Within r²SCAN+rVV10, monoclinic Ba$_2$PH in P2$_1$/c is found to have an elastic stiffness C44 of 19.6 GPa, an elastic stiffness C55 of 19.5 GPa, an elastic stiffness C66 of 21.6 GPa, an elastic stiffness C15 of 3.7 GPa, an elastic stiffness C25 of -4.6 GPa and an elastic stiffness C35 of 3.2 GPa.

Within r²SCAN, monoclinic Zn$_3$Pd$_2$Zr$_2$ in C2/m is found to have an elastic stiffness C46 of -3.8 GPa.

monoclinic TiCu$_3$O$_4$ in P2/m was studied in r²SCAN+U, where its elastic stiffness C46 equals 4.0 GPa.

orthorhombic Bi$_3$Pt$_2$Mg$_8$ in Cmmm was studied in r²SCAN (remark: elastically unstable), where its elastic stiffness C44 equals 34.2 GPa, its elastic stiffness C55 equals -2.5 GPa and its elastic stiffness C66 equals 13.6 GPa.

Within r²SCAN, Ca2MgPt2In3 in Cm is found to have an elastic stiffness C11 of 90.5 GPa, an elastic stiffness C12 of 57.9 GPa, an elastic stiffness C13 of 42.6 GPa, an elastic stiffness C22 of 88.6 GPa, an elastic stiffness C23 of 73.3 GPa and an elastic stiffness C33 of 98.5 GPa.

Within r²SCAN, Ni12Al4C in P4/mmm is found to have an elastic stiffness C11 of 336 GPa, an elastic stiffness C12 of 123 GPa, an elastic stiffness C13 of 164 GPa, an elastic stiffness C33 of 252 GPa, an elastic stiffness C44 of 115 GPa and an elastic stiffness C66 of 96.4 GPa.

Within r²SCAN, monoclinic SrN$_2$ in C2/c is found to have an elastic stiffness C46 of 25.5 GPa.

monoclinic Au$_2$Rh$_2$Ba$_3$ in C2/m was studied in r²SCAN, where its elastic stiffness C44 equals 16.9 GPa, its elastic stiffness C55 equals 19.7 GPa, its elastic stiffness C66 equals 14.1 GPa, its elastic stiffness C15 equals 4.9 GPa, its elastic stiffness C25 equals 0.6 GPa and its elastic stiffness C35 equals 8.2 GPa.

monoclinic Sc$_6$GeAs$_2$Se$_3$ in C2/m was studied in r²SCAN, where its elastic stiffness C46 equals -7.5 GPa.

Within r²SCAN+rVV10, monoclinic TiSc$_2$Te$_4$ in C2/m is found to have an elastic stiffness C46 of 1.1 GPa.

triclinic C$_4$H$_{10}$N$_3$O$_5$P in P$\bar{1}$ was studied in r²SCAN+rVV10, where its elastic stiffness C44 equals 10.9 GPa, its elastic stiffness C55 equals 8.2 GPa, its elastic stiffness C66 equals 4.3 GPa, its elastic stiffness C14 equals 1.9 GPa, its elastic stiffness C15 equals -0.3 GPa and its elastic stiffness C16 equals 0.7 GPa.

Within r²SCAN, rhombohedral Ag$_4$MgCa$_2$Ba in R$\bar{3}$m is found to have an elastic stiffness C11 of 42.1 GPa, an elastic stiffness C12 of 34.5 GPa, an elastic stiffness C13 of 17.0 GPa, an elastic stiffness C33 of 33.6 GPa, an elastic stiffness C44 of 11.6 GPa and an elastic stiffness C14 of 2.2 GPa.

orthorhombic AgLa$_2$C in Cmcm was studied in r²SCAN, where its elastic stiffness C11 equals 89.9 GPa, its elastic stiffness C12 equals 42.1 GPa, its elastic stiffness C13 equals 36.3 GPa, its elastic stiffness C22 equals 112 GPa, its elastic stiffness C23 equals 43.1 GPa and its elastic stiffness C33 equals 102 GPa.

monoclinic AuLa$_4$O$_7$ in C2/m was studied in r²SCAN, where its elastic stiffness C11 equals 249 GPa, its elastic stiffness C12 equals 124 GPa, its elastic stiffness C13 equals 79.8 GPa, its elastic stiffness C22 equals 239 GPa, its elastic stiffness C23 equals 57.8 GPa and its elastic stiffness C33 equals 135 GPa.

cubic CrK$_3$F$_6$ in Fm$\bar{3}$m was studied in r²SCAN+U (remark: elastically unstable), where its elastic stiffness C11 equals 105 GPa, its elastic stiffness C12 equals 12.1 GPa and its elastic stiffness C44 equals -4.2 GPa.

orthorhombic Sn$_2$Ca$_7$GeN$_2$ in Cmmm was studied in r²SCAN, where its elastic stiffness C11 equals 117 GPa, its elastic stiffness C12 equals 27.1 GPa, its elastic stiffness C13 equals 23.2 GPa, its elastic stiffness C22 equals 92.7 GPa, its elastic stiffness C23 equals 25.7 GPa and its elastic stiffness C33 equals 114 GPa.

trigonal Mn$_7$Ti$_5$ in P$\bar{3}$m1 was studied in r²SCAN, where its elastic stiffness C11 equals 172 GPa, its elastic stiffness C12 equals 7.4 GPa, its elastic stiffness C13 equals 5.6 GPa, its elastic stiffness C33 equals 182 GPa, its elastic stiffness C44 equals 51.9 GPa and its elastic stiffness C14 equals -6.7 GPa.

Within r²SCAN, tetragonal Cu$_4$Sr$_2$SbAs$_3$ in P$\bar{4}$m2 is found to have an elastic stiffness C11 of 114 GPa, an elastic stiffness C12 of 57.6 GPa, an elastic stiffness C13 of 61.1 GPa, an elastic stiffness C33 of 121 GPa, an elastic stiffness C44 of 46.1 GPa and an elastic stiffness C66 of 33.6 GPa.

TmFe4B in P6/mmm was studied in r²SCAN, where its elastic stiffness C11 equals 278 GPa, its elastic stiffness C12 equals 91.5 GPa, its elastic stiffness C13 equals 94.9 GPa, its elastic stiffness C33 equals 310 GPa and its elastic stiffness C44 equals 87.7 GPa.

Within r²SCAN, Hf3VIn2C2 in P3m1 is found to have an elastic stiffness C11 of 273 GPa, an elastic stiffness C12 of 63.3 GPa, an elastic stiffness C13 of 62.0 GPa, an elastic stiffness C33 of 256 GPa, an elastic stiffness C44 of 91.5 GPa and an elastic stiffness C14 of 2.0 GPa.

monoclinic VAgTeO$_5$ in P2$_1$/c was studied in r²SCAN, where its elastic stiffness C44 equals 16.0 GPa, its elastic stiffness C55 equals 27.5 GPa, its elastic stiffness C66 equals 20.2 GPa, its elastic stiffness C15 equals 7.4 GPa, its elastic stiffness C25 equals 3.7 GPa and its elastic stiffness C35 equals 11.8 GPa.

orthorhombic VAg$_3$S$_4$ in Pmn2$_1$ was studied in r²SCAN, where its elastic stiffness C11 equals 63.0 GPa, its elastic stiffness C12 equals 46.8 GPa, its elastic stiffness C13 equals 53.5 GPa, its elastic stiffness C22 equals 66.4 GPa, its elastic stiffness C23 equals 54.7 GPa and its elastic stiffness C33 equals 99.4 GPa.

Within r²SCAN, LaSbO4 in C2/c is found to have an elastic stiffness C44 of 75.3 GPa, an elastic stiffness C55 of 70.2 GPa, an elastic stiffness C66 of 57.0 GPa, an elastic stiffness C15 of -0.4 GPa, an elastic stiffness C25 of -0.5 GPa and an elastic stiffness C35 of -26.3 GPa.

monoclinic V$_4$SrO$_8$ in C2/m was studied in r²SCAN+U, where its elastic stiffness C44 equals 19.1 GPa, its elastic stiffness C55 equals 18.7 GPa, its elastic stiffness C66 equals 80.2 GPa, its elastic stiffness C15 equals -5.5 GPa, its elastic stiffness C25 equals 9.9 GPa and its elastic stiffness C35 equals 1.6 GPa.

Within r²SCAN, tetragonal Mn$_2$SrAsP in I4mm is found to have an elastic stiffness C11 of 124 GPa, an elastic stiffness C12 of 17.6 GPa, an elastic stiffness C13 of 29.6 GPa, an elastic stiffness C33 of 82.7 GPa, an elastic stiffness C44 of 13.0 GPa and an elastic stiffness C66 of 36.0 GPa.

Within r²SCAN, orthorhombic ZnNiV in Pmmn is found to have an elastic stiffness C11 of 207 GPa, an elastic stiffness C12 of 173 GPa, an elastic stiffness C13 of 103 GPa, an elastic stiffness C22 of 221 GPa, an elastic stiffness C23 of 132 GPa and an elastic stiffness C33 of 216 GPa.

Within r²SCAN, hexagonal Ag$_2$CuMg$_3$Y$_3$ in P$\bar{6}$2m is found to have an elastic stiffness C11 of 86.2 GPa, an elastic stiffness C12 of 43.5 GPa, an elastic stiffness C13 of 56.7 GPa, an elastic stiffness C33 of 75.9 GPa and an elastic stiffness C44 of 36.5 GPa.

Within r²SCAN, Rh₂DySi₂ in I4/mmm is found to have an elastic stiffness C11 of 277 GPa, an elastic stiffness C12 of 137 GPa, an elastic stiffness C13 of 101 GPa, an elastic stiffness C33 of 278 GPa, an elastic stiffness C44 of 98.1 GPa and an elastic stiffness C66 of 135 GPa.

monoclinic Pt$_4$Sr$_3$Ge$_2$ in C2/m was studied in r²SCAN, where its elastic stiffness C11 equals 95.4 GPa, its elastic stiffness C12 equals 52.9 GPa, its elastic stiffness C13 equals 45.9 GPa, its elastic stiffness C22 equals 120 GPa, its elastic stiffness C23 equals 64.6 GPa and its elastic stiffness C33 equals 104 GPa.

Rb3InP2 in P-1 was studied in r²SCAN+rVV10, where its elastic stiffness C44 equals 9.6 GPa, its elastic stiffness C55 equals 10.6 GPa, its elastic stiffness C66 equals 8.5 GPa, its elastic stiffness C14 equals -1.2 GPa, its elastic stiffness C15 equals 0.4 GPa and its elastic stiffness C16 equals -3.6 GPa.

monoclinic PdAgF$_3$ in P2$_1$/m was studied in r²SCAN, where its elastic stiffness C44 equals 25.6 GPa, its elastic stiffness C55 equals 21.6 GPa, its elastic stiffness C66 equals 18.7 GPa, its elastic stiffness C15 equals -14.5 GPa, its elastic stiffness C25 equals -7.8 GPa and its elastic stiffness C35 equals -15.0 GPa.

spodumene (AlLiSi$_2$O$_6$) was studied in r²SCAN, where its elastic stiffness C44 equals 104 GPa, its elastic stiffness C55 equals 104 GPa, its elastic stiffness C66 equals 83.3 GPa, its elastic stiffness C15 equals 33.5 GPa, its elastic stiffness C25 equals 2.0 GPa and its elastic stiffness C35 equals -15.8 GPa.